Computed values

At the B3LYP level, ZnK2GeCl6 (space group R3, rhombohedral) ((10-10) in-plane biaxial strain of +3%) shows a calculated band gap of 5.20 eV. According to r2SCAN+D3(BJ)-ATM, orthorhombic LaYO3 (space group Pnma) (at 6 GPa) has a calculated band gap of 5.02 eV. According to BEEF-vdW, In2STe2 (space group I41md, tetragonal) has a calculated band gap of 1.09 eV. At the HSEsol+SOC level, Ru3RhSn8 (space group P422) (+2% biaxial strain in the (100) plane) shows a calculated band gap of 0.00 eV. At the DFT-HSE06 level, WV (space group Cmmm, orthorhombic) shows a calculated band gap of 0.00 eV. At the DFT-PBEsol level, Al3Ga3P4As2 (space group P3m1, trigonal) shows a calculated band gap of 1.31 eV. At the optB88-vdW level, Au4H4SeS3 (space group Cm, monoclinic) ((100) in-plane biaxial strain of -1.6%) shows a calculated band gap of 1.64 eV. In experiments on GaAgO2 (R-3m), the band gap is 2.38 eV (α, delafossite). At the B3LYP level, α-GaAgO2 (space group R-3m, rhombohedral) shows a calculated band gap of 2.42 eV. According to HISS, Au2CuLa4Ge (space group Pmm2, orthorhombic) has a calculated band gap of 0.00 eV. At the DSH level, Sr2Cd2In6O12Te (space group Fmm2) shows a calculated band gap of 2.95 eV. According to rSCAN, ZrVCSi (space group P-3m1) (on the lattice of TiVCSi) has a calculated band gap of 0.00 eV. When unstrained NiSi (Pnma) is measured, the band gap is 0 eV (metallic, no gap). According to DFT-HSE06, MnP-type NiSi (space group Pnma) (+0.75% uniaxial strain along [010]) has a calculated band gap of 0.00 eV. At the DFT-PBEsol level, BiHgNaBr3Cl3 (space group P1, triclinic) (remark: doubtful: two programs disagree under PBEsol) shows a calculated band gap of 2.78 eV. At the evGW@r2SCAN level, PbHgLi2O4 (space group I-42m, tetragonal) shows a calculated band gap of 1.69 eV. At the DFT-HSE06 level, TiAuIn2 (space group P4/mmm) (-2.4% uniaxial strain along [001]) shows a calculated band gap of 0.00 eV. According to r2SCAN+SOC, Ca3GeN3 (space group R-3, rhombohedral) has a calculated band gap of 0.79 eV. According to HSE06+D3(BJ), Ag2ZrCl6 (space group R-3) (+1% biaxial strain in the (0001) plane) has a calculated band gap of 4.08 eV. At the MS-PBEl level, CdRb2F6 (space group Fm-3m, cubic) (remark: doubtful: a missing or small moment may come from starting with too little spin, or none) shows a calculated band gap of 0.00 eV. At the evGW0@r2SCAN level, RbMgAuSe2 (space group Cmme) (on the lattice of RbMgAuTe2) shows a calculated band gap of 3.44 eV. At the WC level, CdBa2Te2F2 (space group P-4m2, tetragonal) shows a calculated band gap of 1.61 eV. According to HSE03, AgRuMo5Ti (space group Pmm2, orthorhombic) has a calculated band gap of 0.00 eV. According to evGW@r2SCAN, HgBa2O2Cl2 (space group C2/m, monoclinic) has a calculated band gap of 6.27 eV. According to DFT-HSE06, ReTi2V9 (space group Cmmm, orthorhombic) has a calculated band gap of 0.00 eV. According to DFT-HSE06, LiKO (space group F-43m, cubic) has a calculated band gap of 3.78 eV.